Within DFT (PBE), the (0 1 0) facet of Si₂GeN₄ in P2₁/m (4.5 Å thick) is found to have an E_surf of 2.5 J m-2.

Platinum at the rhodium position in ThCr2Si2-type BaRh₂As₂ (x_Pt = 10%) was studied in DFT (PBEsol), where its density of states within about 0.4 eV of the Fermi energy equals 0.650 states/eV per atom.